DFT results

Formula, Symmetry, System, Method, Calculated E_gap [eV]
Sc5Pt4Sn, P4/mmm, +0.8% uniaxial strain along [100], SCAN, 0.00
KNCO, No. 160, -, evGW@r2SCAN, 8.67
Y4Ru4Ga, C2/m, -, DFT-PBEsol, 0.00
Cd5OTe4, No. 119, -, evGW0@PBEsol, 1.06
WMoS3Se, -, "ultrathin sheet, in-plane uniaxial ε = +2%, ⊥ shortest lattice translation", GW (G₀W₀@r2SCAN), 2.52
C4H5F3O3, No. 2, under an applied pressure of 1.5 GPa, HSE06+D3, 6.80
V3B4, No. 71, "uniaxial [001] strain of +3%, laterally clamped", DFT (r2SCAN), 0.00
Zr3Rh4Ni, No. 123, -, DFT (LDA), 0.00
wolframite-type MnMoO4, P2/c, -0.75% biaxial strain in the (001) plane, hybrid DFT (HSE06), 1.60
Sr4Ir4Ga2SiGe, No. 107, -, DFT (r2SCAN), 0.00
CaNiSb2, No. 129, -, BLYP, 0.00
MnCo2Ni, No. 119, -, HSE12, 0.00
BeCd3Te3S, R3m, -, DFT (LDA), 0.86
CdCN2, R-3m, +1.2% shear strain between [11-20] and [0001], DFT (LDA), 2.08
CuGa4AlTe8, No. 111, -1.5% uniaxial deformation along [001], DFT-PBEsol, 0.17
MgAg2SnS4, No. 23, -, PBEsol0, 2.66
KC2N2I, No. 12, -, hybrid DFT (HSE06), 5.86
RuIr8, I4/mmm, -, PBEsol+DMFT, 0.00
Hg3Zn5S6Te2, No. 156, -1% uniaxial deformation along [0001], hybrid DFT (HSE06), 0.68
AgCO3, No. 167, -, hybrid DFT (HSE06), 0.00
RbNa2Bi, No. 59, -, HSE12s, 0.32
Cr2MoNb2N5, No. 1, -, PBEsol+DMFT, 0.00
C7H3F2As, No. 11, -, evGW0@r2SCAN, 4.40
Bi2Sb2STe5, -, ultrathin sheet, hybrid DFT (HSE06), 1.05